DFT results

Cu (Fm-3m), cleavage through a sheet of Ti on Cu sites in the (111) plane, 4.52 Ti per nm² or 1 per 4 primitive cells of the plane, neutral cell, cut between atomic planes 2.06 Å apart, with Ti on the relaxed surface after cleaving by r2SCAN meta-GGA → electron work function (of the face with Ti) 3.99 eV